{"formula": "In2GaAlO6", "sg": "R3", "case": "at 6 GPa", "xc": "RPBE", "CBM effective mass [m_e]": 0.25}
{"formula": "GeSi7", "sg": "Amm2", "case": "+0.5% biaxial strain in the (100) plane", "xc": "GFN1-xTB (tight binding)", "remark": "doubtful: the gap is so narrow that the bands may be inverted", "CBM effective mass [m_e]": 0.29}
{"formula": "LiSbTe₂", "sg": "R3̄m", "xc": "DFT-LDA", "CBM effective mass [m_e]": 0.14}
{"formula": "orthorhombic InLaO₃", "case": "uniaxial strain ∥ [010]: +0.75%", "xc": "DFT (PBE)", "CBM effective mass [m_e]": 0.48}
{"formula": "Hf₂BiNaO₆", "sg": "I4̄2m", "xc": "DFT (PBEsol)", "CBM effective mass [m_e]": 0.46}
{"formula": "Al₂AsSb", "sg": "P3m1", "case": "uniaxial strain ∥ [0001]: +2%", "xc": "DFT (PBE)", "remark": "doubtful: the gap is so narrow that the bands may be inverted", "CBM effective mass [m_e]": 0.08}
{"formula": "cotunnite SrF₂", "xc": "DFT (PBE)", "CBM effective mass [m_e]": 0.48}
{"formula": "Ta₂LiKO₆", "sg": "Pmm2", "xc": "DFT (PBE)", "CBM effective mass [m_e]": 0.48}
{"formula": "W₂ZnCdO₈", "sg": "P2", "case": "biaxial ε_∥ = +1.5%, (010) plane", "xc": "DFT (PBEsol)", "CBM effective mass [m_e]": 1.89}
{"formula": "WZnO₄", "sg": "P2/c", "case": "biaxial ε_∥ = +2%, (100) plane", "xc": "DFT (PBE)", "CBM effective mass [m_e]": 1.33}
{"formula": "Al₂YScO₆", "sg": "Imm2", "xc": "r2SCAN meta-GGA", "CBM effective mass [m_e]": 1.46}
{"formula": "Ta₂O₅", "sg": "Pmmn", "case": "uniaxial strain ∥ [010]: +1.5%", "xc": "DFT (PBE)", "remark": "doubtful: the cell may not be fully relaxed", "CBM effective mass [m_e]": 0.44}
{"formula": "GaSe", "case": "two-dimensional structure", "xc": "r2SCAN+SOC", "CBM effective mass [m_e]": 0.17}
{"formula": "SnSiO₄", "sg": "P2₁/c", "case": "biaxial ε_∥ = +1.2%, (001) plane", "xc": "DFT (PBEsol)", "CBM effective mass [m_e]": 0.28}
{"formula": "NaK₃Te₂O₆", "sg": "P3̄", "case": "biaxial ε_∥ = -2.4%, (0001) plane", "xc": "r2SCAN+D4", "CBM effective mass [m_e]": 1.17}
{"formula": "CrLiCsO₄", "sg": "F4̄3m", "xc": "PBE+U", "remark": "doubtful", "CBM effective mass [m_e]": 4.24}
{"formula": "Li₄Cl₃Br", "sg": "C2/m", "xc": "DFT (PBE)", "CBM effective mass [m_e]": 0.45}
{"formula": "marcasite-type RuP2", "sg": "Pnnm", "xc": "DFT (PBEsol)", "CBM effective mass [m_e]": 0.66}
{"formula": "33R-SiC", "case": "uniaxial strain ∥ [11̄00]: -3%", "xc": "GFN1-xTB (tight binding)", "CBM effective mass [m_e]": 0.57, "measured": "unstrained SiC (phase not stated): electron mass = 0.6 m_e (mean value)"}
{"formula": "CdCO₃", "sg": "Pnma", "case": "lattice fixed to that of SrCO₃", "xc": "rSCAN", "CBM effective mass [m_e]": 0.57}
{"formula": "Al₄P₃Sb", "sg": "Cm", "case": "[010], [001] shear strain component = +1.2%", "xc": "LAK", "remark": "doubtful", "CBM effective mass [m_e]": 0.36}
{"formula": "TaSbO₅", "sg": "I4mm", "xc": "DFT (PBE)", "CBM effective mass [m_e]": 0.92}
{"formula": "MgCd3Zn2S6", "sg": "P3m1", "xc": "PBE+D4", "CBM effective mass [m_e]": 0.16}
{"formula": "Ga₄P₃As", "sg": "Amm2", "case": "at a pressure of 6 GPa", "xc": "r2SCAN meta-GGA", "CBM effective mass [m_e]": 0.34}
{"formula": "Zr₂CaSrO₆", "sg": "P4/mmm", "xc": "PW91", "CBM effective mass [m_e]": 0.51}
{"formula": "Ti₂SrBaO₆", "sg": "Fm3̄m", "case": "biaxial ε_∥ = +2.4%, (001) plane", "xc": "DFT (PBE)", "CBM effective mass [m_e]": 0.60}
{"formula": "Mn₂SeTe", "sg": "C222", "xc": "DFT-LDA", "CBM effective mass [m_e]": 1.21}
{"formula": "LuKS₂", "sg": "R3̄m", "xc": "WC", "CBM effective mass [m_e]": 0.50}
{"formula": "CsPbCl2I", "sg": "Pmmm", "xc": "DFT (PBE)", "CBM effective mass [m_e]": 0.67}
{"formula": "Sc₃Ge₂N₃O₄", "sg": "I4̄m2", "xc": "SCAN", "CBM effective mass [m_e]": 0.95}
{"formula": "SnSi₂O₆", "sg": "C222", "case": "lattice fixed to that of GeSi₂O₆", "xc": "DFT (PBE)", "CBM effective mass [m_e]": 0.69}
{"formula": "Sb3N5", "sg": "Cmcm", "xc": "DFT (PBEsol)", "CBM effective mass [m_e]": 0.10}